Task: estimate the RPBE//r2SCAN+rVV10 result for the ligand transfer O* + TiF4 → O-TiF3* + F*, which hands F to a top Hf atom (originally bonded to 6 O) on uncovered monoclinic HfO2 (-111) (1.31 nm² surface cell) (remark: not checked against measurements; a higher saddle may lie on the way; the barrier may be largely the molecule's release from another site).
Answer: activation barrier (from the adsorbed state) -0.06 eV, transition-state energy (relative to the separated reactants) -0.96 eV, reverse barrier -0.07 eV and overall barrier (largest rise from any state to a later one) 0.07 eV